| compound | space group | case | method | isotropic part of the fluorine-19 hyperfine coupling [MHz] | b(¹⁹F) in A∥ = a + 2b [MHz] | N↑ − N↓ in the atom's Voronoi cell [electrons] |
|---|---|---|---|---|---|---|
| alpha-quartz silicon(IV) oxide | P3₂21 | F–Mg defect pair (Fᵢ–Mg_Si), charge -2, spin 1/2, about C1 symmetry, nucleus: F with 1 Si at 1.77 Å and 1 Mg at 2.09 Å, part of the defect, 2.09 Å from the atom with the most spin | DD-PBE0 on HSE06 geometries | 253 | 189 | 0.086 |